Simulation summary

Q: What does PBE give for an atomically thin sheet of VAsBr (+2% in-plane biaxial strain) (remark: doubtful: the smearing may have much effect on the result)?
A: The net magnetic moment is 0.23 μB per atom.

Q: What does revPBE give for manganese telluride (P6_3/mmc, No. 194) (at 2 GPa)?
A: The net magnetic moment is 0.00 μB per atom.

Task: estimate the PBE result for Co2Ir2NiCu3 (P1) (-0.8% biaxial strain in the (001) plane).
Answer: net magnetic moment 0.55 μB per atom

Task: estimate the r2SCAN result for FeSn3O2F10 (C2/m, No. 12).
Answer: net magnetic moment 0.28 μB per atom

Task: estimate the PBE result for CdBeTiPb2 (P4/nmm, No. 129) (remark: doubtful).
Answer: net magnetic moment 0.12 μB per atom

Q: What does PBE give for SrCo9Ge4 (I4/mcm, No. 140)?
A: The net magnetic moment is 0.52 μB per atom.

Task: estimate the RPBE result for Cd4Mn2Se3Te3 (Pm) (-1.2% biaxial strain in the (001) plane).
Answer: net magnetic moment 0.83 μB per atom

Q: What does r2SCAN give for Sr2Cu2VO5 (Immm)?
A: The net magnetic moment is 0.00 μB per atom.

Task: estimate the PBE result for Fe6Co6PtNi (P4mm, No. 99) (at 4 GPa).
Answer: net magnetic moment 1.99 μB per atom

Q: What does PBEsol give for MnCd2S3 (I-4m2, No. 119)?
A: The net magnetic moment is 0.00 μB per atom.

Task: estimate the PBEsol result for La2RuAlO6 (R-3) (-1.5% uniaxial strain along [0001], other dimensions held).
Answer: net magnetic moment 0.10 μB per atom

Q: What does PBEsol give for wurtzite manganese(II) oxide (P6_3mc, No. 186) (spins antiparallel between neighbouring (0001) planes)?
A: The net magnetic moment is 0.00 μB per atom.

Task: estimate the PBE result for MnFeNi6 (P4/mmm, No. 123) (+2% (001) biaxial strain, out-of-plane dimension fixed).
Answer: net magnetic moment 1.25 μB per atom

Q: What does PBE give for Fe3CoB4 (Pm, No. 6)?
A: The net magnetic moment is 0.43 μB per atom.

Task: estimate the WC result for NbMnN (I41md).
Answer: net magnetic moment 0.00 μB per atom

Q: What does r2SCAN give for GdScFe4 (F-43m, No. 216) (remark: not the ground state)?
A: The net magnetic moment is 2.43 μB per atom.

Q: What does PBE give for IrNiCu (P3m1, No. 156)?
A: The net magnetic moment is 0.22 μB per atom.

Task: estimate the r2SCAN result for BaLaNi3O7 (Cm, No. 8).
Answer: net magnetic moment 0.00 μB per atom

Q: What does rSCAN give for Re2S3Te (P3m1, No. 156)?
A: The net magnetic moment is 0.11 μB per atom.

Q: What does SCAN give for Fe8CuNi3 (P-3m1, No. 164) (at 4 GPa)?
A: The net magnetic moment is 1.99 μB per atom.

Task: estimate the PBE+U result for V3NO7 (R3m).
Answer: net magnetic moment 0.55 μB per atom

Q: What does r2SCAN give for Li2NiMn3O8 (R-3m, No. 166) (remark: not the ground state)?
A: The net magnetic moment is 0.79 μB per atom.
Experiment gives LiNi0.5Mn1.5O4 (alloy, spinel) a saturation moment per atom of 0.469 μB (4.2 K).

Task: estimate the PBE result for Mg3CoZn9Si5 (P-62m, No. 189).
Answer: net magnetic moment 0.00 μB per atom

Q: What does LDA give for Al3CoN (R3m, No. 160)?
A: The net magnetic moment is 0.00 μB per atom.